First-principles data

Compound & Case & Theory & Remark & Result \\
\hline
bare β-Ga2O3(010) & Si atom (in H8NSi3; bonded to 3 H and N; Si-N 1.84 Å) of reacted trisilylamine (split into H8NSi3 (on Ga and O) and H (on Ga)), coverage 0.73 per nm² & HSE06 ΔSCF on r2SCAN+rVV10 geometries & its lab check passed, but had no case like this; the surface is metastable, as it has a lower form; other products may be lower & Si 2p3/2 binding energy (referenced to the vacuum level of the adsorbate-free surface, calibrated to one measured line) 107.65 eV \\
Ru(0001), with a quarter layer of O in hcp hollows (2×2) & Si atom (in a molecule with no bond to the surface; bonded to O and 3 C) of intact adsorbed SiMe3(OMe), coverage 0.99 per nm² & RPBE ΔSCF on r2SCAN+rVV10 geometries & its lab check passed, but had no case like this; the hole is probably overscreened in this small cell & Si 2p3/2 BE (vs. E$_{F}$, one-point calibration to experiment) 100.98 eV \\
pristine copper (100) substrate & Si atom (in SiH3; bonded to 3 H, and to 4 Cu of the surface; one of 2 alike) of reacted Si2H6 (split into 2 × SiH3 (on Cu)), coverage 0.99 per nm² & r2SCAN ΔSCF on r2SCAN+rVV10 geometries & its lab check passed, but had no case like this; other products may be lower & Si 2p3/2 BE (vs. E$_{F}$, one-point calibration to experiment) 99.97 eV \\
Br–Si(100)(2×1) with one Si–Br bond per dimer atom & surface Si atom (bonded to 3 Si, and to O of the adsorbate; 2.1 Å below the adsorbate-free surface's top heavy atom) beside reacted MoO2Cl2 (turned into BrCl2MoO2 (with Br from the slab, on Si)), coverage 0.85 per nm² & HSE06 ΔSCF on r2SCAN+rVV10 geometries & its lab check passed, but had no case like this; other products may be lower & Si 2p3/2 binding energy (referenced to the vacuum level of the adsorbate-free surface, calibrated to one measured line) 105.63 eV; XPS chemical shift of Si 2p3/2 from the substrate component 0.81 eV \\
bare InP(110) & Si atom (in Cl3Si; bonded to 3 Cl, and to In of the surface) of the adsorbed product of the step Si2Cl6 → SiCl3* + SiCl3* (SiCl3 = trichlorosilyl), coverage 0.68 per nm² & HSE06 ΔSCF on r2SCAN+rVV10 geometries & its lab check passed, but had no case like this; the product may have lower forms & Si 2p3/2 binding energy (referenced to the vacuum level of the adsorbate-free surface, calibrated to one measured line) 107.00 eV \\
surface-fluorinated ($\bar{1}$11)-oriented monoclinic HfO$_{2}$ (fluorine areal density 18.3 nm⁻²) & Si atom (bonded to 4 O) of intact adsorbed Si(OEt)4, coverage 0.76 per nm² & PBEsol ΔSCF on r2SCAN+rVV10 geometries & its lab check passed, but had no case like this; the surface is metastable, as it has a lower form; a bond of the surface opens & Si 2p3/2 binding energy (referenced to the vacuum level of the adsorbate-free surface, calibrated to one measured line) 109.47 eV \\
GaN(10-10), with one F on each top Ga and one H on each top N & Si atom (in C3H9Si; bonded to 3 C, and to F of the surface) of reacted SiMe3Cl (split into C3H9FSi (with F from the slab, with no bond to the surface) and Cl (on Ga)), coverage 1.01 per nm² & HSE06 ΔSCF on r2SCAN+rVV10 geometries & its lab check passed, but had no case like this; other products may be lower & Si 2p3/2 binding energy (referenced to the vacuum level of the adsorbate-free surface, calibrated to one measured line) 107.07 eV \\
bare NiSi(010), in the setting Pnma, whose b is the shortest axis & surface Si atom (bonded to 4 Ni and Si, and to O of the adsorbate; 0.1 Å above the adsorbate-free surface's top heavy atom) beside intact adsorbed HCHO, coverage 0.89 per nm² & RPBE ΔSCF on r2SCAN+rVV10 geometries & its lab check passed, but had no case like this; the thin slab distorts; the surface is metastable, as it has a lower form & Si 2p3/2 BE (vs. E$_{F}$, one-point calibration to experiment) 99.81 eV; XPS chemical shift of Si 2p3/2 from the substrate component 0.14 eV \\
clean β-Si$_{3}$N$_{4}$(0001) surface & Si atom (bonded to 3 H and Si; 2.1 Å above the adsorbate-free surface's top heavy atom) of intact adsorbed Si2H6, coverage 0.67 per nm² & HSE06 ΔSCF on r2SCAN+rVV10 geometries & its lab check passed, but had no case like this; the surface is metastable, as it has a lower form; at best metastable, as a reacted form is lower & Si 2p3/2 binding energy (referenced to the vacuum level of the adsorbate-free surface, calibrated to one measured line) 106.82 eV; XPS chemical shift of Si 2p3/2 from the substrate component 0.01 eV \\
bare 4H-SiC(11$\bar{2}$0) & surface Si atom (bonded to H and 3 C; level with the adsorbate-free surface's top heavy atom) beside reacted SiH4 (split into SiH3 (on C) and H (on Si)), coverage 0.93 per nm² & r2SCAN ΔSCF on r2SCAN+rVV10 geometries & its lab check passed, but had no case like this; other products may be lower & Si 2p3/2 binding energy (referenced to the vacuum level of the adsorbate-free surface, calibrated to one measured line) 105.38 eV; XPS chemical shift of Si 2p3/2 from the substrate component -0.15 eV; Si 2p3/2 core-level shift excluding final-state screening, relative to the same line of the substrate -0.44 eV; Si 2p3/2 final-state shift vs. the substrate line 0.29 eV \\
bare Al(111) & Si atom (in C3H9Si; bonded to 3 C, and to Al of the surface) of the adsorbed product of the step SiHMe3 → SiMe3* + H*, coverage 0.91 per nm² & r2SCAN ΔSCF on r2SCAN+rVV10 geometries & its lab check passed, but had no case like this; the product may have lower forms & Si 2p3/2 BE (vs. E$_{F}$, one-point calibration to experiment) 99.32 eV \\
bare, unpassivated (111) Cu$_{2}$O & Si atom (in C3H7Cl2Si; bonded to C and 2 Cl, and to O of the surface) of reacted Si(nPr)Cl3 (split into C3H7Cl2Si (on Cu and O) and Cl (on Cu)), coverage 0.81 per nm² & r2SCAN ΔSCF on r2SCAN+rVV10 geometries & its lab check passed, but had no case like this; another termination may be more stable; the surface is metastable, as it has a lower form; includes a rearrangement of the slab; other products may be lower; less sure, as electrons probably drifted into a level that the hole pulls down & Si 2p3/2 binding energy (referenced to the vacuum level of the adsorbate-free surface, calibrated to one measured line) 107.84 eV \\
bare (001) surface of C54-TiSi$_{2}$ & surface Si atom (bonded to 3 Ti, and to O of the adsorbate; 0.1 Å above the adsorbate-free surface's top heavy atom) beside reacted MoOCl4 (split into Cl2Mo (on Si and Ti), O (on Si and Ti) and 2 × Cl (on Ti)), coverage 0.64 per nm² & RPBE ΔSCF on r2SCAN+rVV10 geometries & its lab check passed, but had no case like this; the thin slab distorts; the surface is metastable, as it has a lower form; other products may be lower & Si 2p3/2 BE (vs. E$_{F}$, one-point calibration to experiment) 99.92 eV; XPS chemical shift of Si 2p3/2 from the substrate component 0.84 eV \\
α-cristobalite SiO$_{2}$(101) slab with single (Q3) silanols at a coverage of 4.9 nm⁻² & Si atom (in C4H12NO3Si; bonded to O, N and C, and to O of the surface) of the adsorbed product of the step O-SiMe2(NMe2)* + O3 → O-SiMe(NMe2)(OOOMe)* (earlier: SiMe2(NMe2)2 binds at O-H and loses NMe2 as HNMe2), coverage 0.61 per nm² & r2SCAN ΔSCF on r2SCAN+rVV10 geometries & its lab check passed, but had no case like this; the product may have lower forms & Si 2p3/2 binding energy (referenced to the vacuum level of the adsorbate-free surface, calibrated to one measured line) 107.37 eV; XPS chemical shift of Si 2p3/2 from the substrate component -1.27 eV; Si 2p3/2 core-level shift excluding final-state screening, relative to the same line of the substrate -1.01 eV; Si 2p3/2 final-state shift vs. the substrate line -0.26 eV \\
clean p(2×2)-reconstructed Si$_{0.5}$Ge$_{0.5}$(100) surface with asymmetric dimers & surface Si atom (bonded to Si and Ge, and to O of the adsorbate; 0.6 Å below the adsorbate-free surface's top heavy atom) beside reacted O3 (split into 3 × O (on Si)), coverage 0.82 per nm² & r2SCAN ΔSCF on r2SCAN+rVV10 geometries & one random arrangement of the alloy; other products may be lower; less sure, as electrons probably drifted into a level that the hole pulls down & Si 2p3/2 binding energy (referenced to the vacuum level of the adsorbate-free surface, calibrated to one measured line) 105.34 eV; XPS chemical shift of Si 2p3/2 from the substrate component 1.13 eV; Si 2p3/2 final-state shift vs. the substrate line 0.13 eV \\
AlN(10-10), with one F on each top Al and one H on each top N & Si atom (in ClH2Si; bonded to 2 H and Cl, and to F of the surface) of reacted SiH2Cl2 (split into ClFH2Si (with F from the slab, with no bond to the surface) and Cl (on Al)), coverage 1.08 per nm² & HSE06 ΔSCF on r2SCAN+rVV10 geometries & its lab check passed, but had no case like this; other products may be lower & Si 2p3/2 binding energy (referenced to the vacuum level of the adsorbate-free surface, calibrated to one measured line) 109.09 eV \\
hydroxylated (0001) surface of α-Al$_{2}$O$_{3}$ with a bridging OH density of 15.3 nm⁻² & Si atom (in a molecule with no bond to the surface; bonded to 2 H and 2 N) of intact adsorbed SiH2(NEt2)2, coverage 0.73 per nm² & r2SCAN ΔSCF on r2SCAN+rVV10 geometries & its lab check passed, but had no case like this & Si 2p3/2 binding energy (referenced to the vacuum level of the adsorbate-free surface, calibrated to one measured line) 105.34 eV \\
pristine cobalt (0001) substrate & Si atom (in ClHSi; bonded to H and Cl, and to 3 Co of the surface) of reacted SiH3Cl (split into ClH2Si (on Co) and H (on Co)), coverage 1.19 per nm² & RPBE ΔSCF on r2SCAN+rVV10 geometries & its lab check passed, but had no case like this; other products may be lower & Si 2p3/2 BE (vs. E$_{F}$, one-point calibration to experiment) 100.31 eV \\
hydroxylated hexagonal La2O3(0001), with 10.0 OH per nm² & Si atom (in SiH3; bonded to 3 H, and to O of the surface) of the adsorbed product of the step O-H* + SiH3(NiPr2) → O-SiH3* + HNiPr2, coverage 0.83 per nm² & r2SCAN ΔSCF on r2SCAN+rVV10 geometries & its lab check passed, but had no case like this; one of several forms of this termination; the surface is metastable, as it has a lower form; the product may have lower forms; a little less sure, as it converged slowly & Si 2p3/2 binding energy (referenced to the vacuum level of the adsorbate-free surface, calibrated to one measured line) 105.13 eV \\
pristine molybdenum (110) substrate & Si atom (bonded to 2 H and 2 N, and to 4 Mo of the surface) of intact adsorbed SiH2(NEt2)2, coverage 0.65 per nm² & RPBE ΔSCF on r2SCAN+rVV10 geometries & its lab check passed, but had no case like this; at best metastable, as a reacted form is lower & Si 2p3/2 BE (vs. E$_{F}$, one-point calibration to experiment) 100.69 eV \\
Ir(111), with a quarter layer of O in fcc hollows (2×2) & Si atom (bonded to 2 Cl, and to O and Ir of the surface) of intact adsorbed SiCl2, coverage 0.98 per nm² & RPBE ΔSCF on r2SCAN+rVV10 geometries & its lab check passed, but had no case like this; a bond of the surface opens & Si 2p3/2 BE (vs. E$_{F}$, one-point calibration to experiment) 100.66 eV \\
bare MgO(100) & Si atom (in Cl3Si; bonded to 3 Cl, and to Mg of the surface) of the adsorbed product of the step Si2Cl6 → SiCl3* + SiCl3* (SiCl3 = trichlorosilyl), coverage 0.71 per nm² & PBEsol ΔSCF on r2SCAN+rVV10 geometries & its lab check passed, but had no case like this; the product may have lower forms & Si 2p3/2 binding energy (referenced to the vacuum level of the adsorbate-free surface, calibrated to one measured line) 105.72 eV \\
Ge(111), with one H on each top Ge atom & Si atom (in C3H9Si; bonded to 3 C, and to Ge of the surface) of the adsorbed product of the step Ge-H* + SiMe3(NMe2) → Ge-SiMe3* + HNMe2, coverage 0.80 per nm² & r2SCAN ΔSCF on r2SCAN+rVV10 geometries & its lab check passed, but had no case like this; the product may have lower forms & Si 2p3/2 binding energy (referenced to the vacuum level of the adsorbate-free surface, calibrated to one measured line) 104.55 eV \\
bare, unpassivated (101) surface of the anatase polymorph of TiO$_{2}$ & Si atom (in H2ISi; bonded to 2 H and I, and to O of the surface) of reacted SiH2I2 (split into H2ISi (on O and Ti) and I (on Ti)), coverage 0.86 per nm² & PBEsol ΔSCF on r2SCAN+rVV10 geometries & its lab check passed, but had no case like this; other products may be lower & Si 2p3/2 binding energy (referenced to the vacuum level of the adsorbate-free surface, calibrated to one measured line) 106.91 eV \\
clean CoSi$_{2}$(111) surface with Si–Co–Si trilayer termination & surface Si atom (bonded to 4 Co and 2 Si, and to Nb of the adsorbate; 1.6 Å below the adsorbate-free surface's top heavy atom) beside reacted NbCl5 (split into Cl3Nb (on Co and Si) and 2 × Cl (on Si)), coverage 0.91 per nm² & RPBE ΔSCF on r2SCAN+rVV10 geometries & its lab check passed, but had no case like this; other products may be lower & Si 2p3/2 BE (vs. E$_{F}$, one-point calibration to experiment) 99.43 eV; XPS chemical shift of Si 2p3/2 from the substrate component -0.07 eV \\
bare monoclinic ZrO2(-111) & Si atom (bonded to 2 H and 2 N, and to O of the surface) of intact adsorbed SiH2(NEt2)2, coverage 0.75 per nm² & PBEsol ΔSCF on r2SCAN+rVV10 geometries & its lab check passed, but had no case like this & Si 2p3/2 binding energy (referenced to the vacuum level of the adsorbate-free surface, calibrated to one measured line) 105.92 eV \\
pristine tungsten (110) substrate & Si atom (bonded to 4 W of the surface) of reacted SiH2 (split into Si (on W) and 2 × H (on W)), coverage 0.88 per nm² & PBEsol ΔSCF on r2SCAN+rVV10 geometries & its lab check passed, but had no case like this; other products may be lower & Si 2p3/2 BE (vs. E$_{F}$, one-point calibration to experiment) 98.44 eV \\
clean bixbyite In$_{2}$O$_{3}$(111) surface & Si atom (bonded to N and 3 C) of intact adsorbed SiMe3(NMe2), coverage 0.56 per nm² & PBEsol ΔSCF on r2SCAN+rVV10 geometries & its lab check passed, but had no case like this & Si 2p3/2 binding energy (referenced to the vacuum level of the adsorbate-free surface, calibrated to one measured line) 106.24 eV \\
pristine palladium (111) substrate & Si atom (in Cl2Si; bonded to 2 Cl, and to 3 Pd of the surface) of reacted SiH2Cl2 (split into Cl2Si (on Pd) and 2 × H (on Pd)), coverage 0.95 per nm² & RPBE ΔSCF on r2SCAN+rVV10 geometries & its lab check passed, but had no case like this; other products may be lower & Si 2p3/2 BE (vs. E$_{F}$, one-point calibration to experiment) 100.59 eV \\